First-principles data

formula  system  functional  remark  result
amorphous mixed oxide of indium, gallium and zinc in the atomic proportions 1:1:2  O atom (bonded to 2 In and 2 Zn at 1.99 to 2.12 Å), defect-free, melt-quenched sample 6  r²SCAN with semicore states  such values missed their lab check; a learned potential made the glass  ¹⁷O quadrupole coupling constant (C_Q) -1.16 MHz
amorphous In-Ga oxide (In:Ga = 1:1)  O atom (bonded to 3 In and 1 Ga at 2.11 to 2.22 Å), defect-free, quenched sample 2  LAK on r²SCAN geometries  such values missed their lab check; a learned potential made the glass  ¹⁷O quadrupole coupling constant (C_Q) 3.40 MHz
non-crystalline In-Ga oxide of metal composition In:Ga = 3:1  O atom (bonded to 3 Ga at 1.85 to 2.14 Å), defect-free, melt-quenched sample 4  LAK on r²SCAN geometries  such values missed their lab check; a learned potential made the glass  ¹⁷O quadrupole coupling constant (C_Q) 3.70 MHz
non-crystalline Ga-Zn oxide of metal composition Ga:Zn = 1:5  O atom (bonded to 1 Ga and 2 Zn; 3.00 Å from the defect) at an O vacancy holding one H (charge +1; as H on metal; the missing O was bonded to 1 Ga and 3 Zn; nearest metals Zn at 1.5 Å, Zn at 2.1 Å, Zn at 2.1 Å, Ga at 2.4 Å and Zn at 3.4 Å)  LAK on r²SCAN geometries  such values missed their lab check; a learned potential made the glass; the sign means little, as η is near 1  ¹⁷O quadrupole coupling constant (C_Q) -4.16 MHz
amorphous InGaZnO4 quenched at 270 K/ps  O atom (neighbours Zn at 1.91 Å (which has 3 O), In at 2.00 Å (4 O), In at 2.13 Å (5 O); 2.77 Å from the defect) at an O vacancy holding one H (charge +1; as H on metal; the missing O was bonded to 1 In, 1 Ga and 2 Zn; nearest metals Ga at 1.9 Å, Zn at 2.4 Å, Zn at 2.5 Å, In at 2.8 Å and Ga at 3.3 Å)  HSE06 on r²SCAN geometries  such values missed their lab check; a learned potential made the glass  ¹⁷O quadrupole coupling constant (C_Q) 5.58 MHz; asymmetry ηQ of the quadrupole coupling tensor 0.72
amorphous mixed oxide of indium, gallium and zinc in the atomic proportions 2:1:1  O atom (bonded to 1 In and 3 Zn; 2.85 Å from the defect) at an O vacancy holding one H (charge -1; as H on metal; the missing O was bonded to 2 In and 1 Ga; nearest metals Ga at 1.5 Å, In at 1.7 Å, In at 2.3 Å, Ga at 3.8 Å and In at 3.9 Å)  LAK on r²SCAN geometries  such values missed their lab check; a learned potential made the glass; metals trap two of the electrons, and in HSE06 such forms are almost never as stable as charge +1  ¹⁷O quadrupole coupling constant (C_Q) 3.51 MHz
amorphous mixed oxide of indium, gallium and zinc in the atomic proportions 2:2:1  O atom (bonded to 2 In, 1 Ga and 1 Zn at 1.84 to 2.60 Å), defect-free, melt-quenched sample 3  r2SCAN  such values missed their lab check; a learned potential made the glass  ¹⁷O quadrupole coupling constant (C_Q) -3.98 MHz; asymmetry ηQ of the quadrupole coupling tensor 0.54
non-crystalline In-Zn oxide of metal composition In:Zn = 5:1  O atom (bonded to 3 In and 1 Zn at 2.10 to 2.21 Å), defect-free, melt-quenched sample 2  r²SCAN with semicore states  such values missed their lab check; a learned potential made the glass  ¹⁷O quadrupole coupling constant (C_Q) -1.11 MHz
amorphous mixed oxide of indium, gallium and zinc in the atomic proportions 2:1:2  O atom (bonded to 1 In, 2 Ga and 1 Zn; to 2 Ga and 1 Zn without the defect; 2.87 Å from the defect) at an O vacancy holding one H (charge -1; as H on metal; the missing O was bonded to 3 In and 1 Ga; nearest metals Ga at 1.6 Å, In at 2.2 Å, In at 2.4 Å, In at 2.5 Å and Ga at 3.4 Å)  HSE06 on r²SCAN geometries  such values missed their lab check; a learned potential made the glass; it may ionize in a larger cell; metals trap two of the electrons, and in HSE06 such forms are almost never as stable as charge +1; includes a lasting rearrangement of the glass  ¹⁷O quadrupole coupling constant (C_Q) 3.76 MHz
amorphous Ga-Zn oxide (Ga:Zn = 5:1)  O atom (of a hydroxyl; neighbours Ga at 1.85 Å (which has 4 O), Zn at 2.01 Å (5 O); H at 0.966 Å; 0.97 Å from the defect) at interstitial H (charge +1; as a hydroxyl; nearest metals Ga at 2.5 Å, Zn at 2.6 Å, Ga at 2.8 Å, Ga at 3.4 Å and Zn at 3.5 Å)  r2SCAN  such values missed their lab check; a learned potential made the glass; includes a lasting rearrangement of the glass; the sign means little, as η is near 1  ¹⁷O quadrupole coupling constant (C_Q) -7.27 MHz; asymmetry ηQ of the quadrupole coupling tensor 0.99
amorphous mixed oxide of indium, gallium and zinc in the atomic proportions 5:1:3  O atom (bonded to 2 In and 1 Zn; 3.02 Å from the defect) at an O vacancy holding two H (charge 0; as two H on metals; the missing O was bonded to 3 In and 1 Zn; nearest metals In at 1.9 Å, In at 2.5 Å, In at 2.5 Å, Zn at 2.6 Å and In at 3.6 Å)  HSE06 on r²SCAN geometries  such values missed their lab check; a learned potential made the glass  ¹⁷O quadrupole coupling constant (C_Q) 4.88 MHz
amorphous mixed oxide of indium, gallium and zinc in the atomic proportions 4:1:1  O atom (bonded to 4 In; 3.20 Å from the defect) at an O vacancy holding two H (charge +2; as one H on metal and a hydroxyl; the missing O was bonded to 3 In and 1 Zn; nearest metals Zn at 1.9 Å, In at 2.1 Å, In at 2.2 Å, In at 2.4 Å and In at 3.6 Å)  r2SCAN  such values missed their lab check; a learned potential made the glass  ¹⁷O quadrupole coupling constant (C_Q) -1.08 MHz; asymmetry ηQ of the quadrupole coupling tensor 0.84
amorphous mixed oxide of indium, gallium and zinc in the atomic proportions 1:1:4  O atom (bonded to 2 Ga and 2 Zn; 3.95 Å from the defect) at interstitial H (charge -1; as a hydroxyl; nearest metals Ga at 2.5 Å, Zn at 2.6 Å, Zn at 2.6 Å, In at 2.6 Å and Zn at 2.7 Å)  LAK on r²SCAN geometries  such values missed their lab check; a learned potential made the glass; it may ionize in a larger cell; metals trap two of the electrons, and in HSE06 such forms are almost never as stable as charge +1  ¹⁷O quadrupole coupling constant (C_Q) 2.66 MHz
non-crystalline In-Zn oxide of metal composition In:Zn = 1:1  O atom (bonded to 2 In and 1 Zn; 3.16 Å from the defect) at interstitial H (charge +1; as a hydroxyl; nearest metals Zn at 2.4 Å, In at 2.5 Å, Zn at 2.6 Å, In at 2.6 Å and In at 2.7 Å)  r2SCAN  such values missed their lab check; a learned potential made the glass; the sign means little, as η is near 1  ¹⁷O quadrupole coupling constant (C_Q) -3.74 MHz; asymmetry ηQ of the quadrupole coupling tensor 0.94
amorphous In-Zn oxide (In:Zn = 1:5)  O atom (bonded to 4 Zn; 1.91 Å from the defect) at an O vacancy (charge +2; the missing O was bonded to 4 Zn; nearest metals Zn at 1.7 Å, Zn at 2.1 Å, Zn at 2.9 Å, Zn at 2.9 Å and Zn at 3.0 Å)  HSE06 on r²SCAN geometries  such values missed their lab check; a learned potential made the glass  ¹⁷O quadrupole coupling constant (C_Q) 2.19 MHz
Ga2O3 in the amorphous phase  O atom (bonded to 3 Ga; 3.26 Å from the defect) at an O vacancy holding one H (charge +1; as H on metal; the missing O was bonded to 3 Ga; nearest metals Ga at 1.9 Å, Ga at 2.2 Å, Ga at 2.3 Å, Ga at 3.3 Å and Ga at 3.7 Å)  r2SCAN  such values missed their lab check; a learned potential made the glass  ¹⁷O quadrupole coupling constant (C_Q) 4.79 MHz; asymmetry ηQ of the quadrupole coupling tensor 0.20
In2O3 in the amorphous phase  O atom (bonded to 4 In; 3.14 Å from the defect) at an O vacancy (charge +2; the missing O was bonded to 4 In; nearest metals In at 2.2 Å, In at 2.4 Å, In at 2.4 Å, In at 2.7 Å and In at 4.0 Å)  LAK on r²SCAN geometries  such values missed their lab check; a learned potential made the glass  ¹⁷O quadrupole coupling constant (C_Q) 1.51 MHz
non-crystalline Ga-Zn oxide of metal composition Ga:Zn = 2:1  O atom (bonded to 2 Ga and 1 Zn at 1.85 to 2.01 Å), defect-free, melt-quenched sample 2  r²SCAN with semicore states  such values missed their lab check; a learned potential made the glass  ¹⁷O quadrupole coupling constant (C_Q) 4.85 MHz
amorphous mixed oxide of indium, gallium and zinc in the atomic proportions 10:1:1  O atom (bonded to 3 In; 3.43 Å from the defect) at an O vacancy holding one H (charge +1; as H on metal; the missing O was bonded to 3 In; nearest metals In at 1.9 Å, In at 2.2 Å, In at 2.8 Å, In at 3.3 Å and In at 3.6 Å)  HSE06 on r²SCAN geometries  such values missed their lab check; a learned potential made the glass  ¹⁷O quadrupole coupling constant (C_Q) 4.30 MHz
amorphous mixed oxide of indium, gallium and zinc in the atomic proportions 5:1:6  O atom (bonded to 2 In and 2 Zn at 1.94 to 2.23 Å), defect-free, melt-quenched sample 4  r²SCAN with semicore states  such values missed their lab check; a learned potential made the glass  ¹⁷O quadrupole coupling constant (C_Q) 1.60 MHz
non-crystalline In-Zn oxide of metal composition In:Zn = 2:1  O atom (bonded to 2 In and 1 Zn; to 3 In and 1 Zn without the defect; 3.00 Å from the defect) at an O vacancy holding one H (charge +1; as H on metal; the missing O was bonded to 3 In and 1 Zn; nearest metals Zn at 1.8 Å, In at 2.1 Å, In at 2.3 Å, In at 2.6 Å and In at 3.4 Å)  LAK on r²SCAN geometries  such values missed their lab check; a learned potential made the glass; the sign means little, as η is near 1  ¹⁷O quadrupole coupling constant (C_Q) 1.12 MHz
non-crystalline In-Zn oxide of metal composition In:Zn = 1:3  O atom (bonded to 2 In and 2 Zn; 2.88 Å from the defect) at an O vacancy (charge 0; the missing O was bonded to 1 In and 3 Zn; nearest metals Zn at 1.6 Å, Zn at 1.8 Å, In at 1.9 Å, Zn at 3.1 Å and Zn at 3.2 Å)  HSE06 on r²SCAN geometries  such values missed their lab check; a learned potential made the glass; it may ionize in a larger cell  ¹⁷O quadrupole coupling constant (C_Q) -2.11 MHz
non-crystalline In-Ga oxide of metal composition In:Ga = 2:1  O atom (bonded to 2 In and 2 Ga at 1.86 to 2.39 Å), defect-free, melt-quenched sample 1  r2SCAN  such values missed their lab check; a learned potential made the glass  ¹⁷O quadrupole coupling constant (C_Q) 3.40 MHz; asymmetry ηQ of the quadrupole coupling tensor 0.76
amorphous In-Ga-Zn oxide (In:Ga:Zn = 3:1:2)  O atom (bonded to 1 In, 1 Ga and 1 Zn; 2.93 Å from the defect) at an O vacancy holding one H (charge -1; as H on metal; the missing O was bonded to 3 In; nearest metals In at 1.5 Å, In at 2.2 Å, Ga at 2.5 Å, In at 2.7 Å and In at 3.5 Å)  HSE06 on r²SCAN geometries  such values missed their lab check; a learned potential made the glass; it may ionize in a larger cell; metals trap two of the electrons, and in HSE06 such forms are almost never as stable as charge +1; includes a lasting rearrangement of the glass; the sign means little, as η is near 1  ¹⁷O quadrupole coupling constant (C_Q) -3.77 MHz
amorphous mixed oxide of indium, gallium and zinc in the atomic proportions 1:2:1  O atom (bonded to 1 In and 2 Ga; 2.76 Å from the defect) at an O vacancy holding one H (charge +1; as H on metal; the missing O was bonded to 1 In, 2 Ga and 1 Zn; nearest metals Zn at 1.9 Å, In at 2.0 Å, Ga at 2.4 Å, Ga at 2.9 Å and Ga at 3.2 Å)  LAK on r²SCAN geometries  such values missed their lab check; a learned potential made the glass; includes a lasting rearrangement of the glass  ¹⁷O quadrupole coupling constant (C_Q) 5.09 MHz
non-crystalline In-Ga oxide of metal composition In:Ga = 1:2  O atom (bonded to 1 In and 2 Ga; 2.88 Å from the defect) at an O vacancy holding one H (charge +1; as H on metal; the missing O was bonded to 2 In and 2 Ga; nearest metals Ga at 1.8 Å, Ga at 2.2 Å, In at 2.3 Å, In at 2.7 Å and Ga at 3.5 Å)  r2SCAN  such values missed their lab check; a learned potential made the glass; includes a lasting rearrangement of the glass  ¹⁷O quadrupole coupling constant (C_Q) 5.37 MHz; asymmetry ηQ of the quadrupole coupling tensor 0.31
amorphous mixed oxide of indium, gallium and zinc in the atomic proportions 4:2:3  O atom (bonded to 3 In and 1 Ga; 3.94 Å from the defect) (the higher in coupling of 2 such) at an O vacancy holding two H (charge +2; as one H on metal and a hydroxyl; the missing O was bonded to 4 In; nearest metals In at 2.1 Å, In at 2.3 Å, In at 2.6 Å, In at 2.6 Å and In at 3.3 Å)  HSE06 on r²SCAN geometries  such values missed their lab check; a learned potential made the glass  ¹⁷O quadrupole coupling constant (C_Q) 1.59 MHz
amorphous mixed oxide of indium, gallium and zinc in the atomic proportions 2:3:1  O atom (bonded to 2 Ga and 2 Zn; 3.18 Å from the defect) at an O vacancy (charge 0; the missing O was bonded to 1 In and 2 Ga; nearest metals In at 1.4 Å, Ga at 2.0 Å, Ga at 2.5 Å, Zn at 3.5 Å and Ga at 3.5 Å)  r2SCAN  such values missed their lab check; a learned potential made the glass  ¹⁷O quadrupole coupling constant (C_Q) -2.35 MHz; asymmetry ηQ of the quadrupole coupling tensor 0.66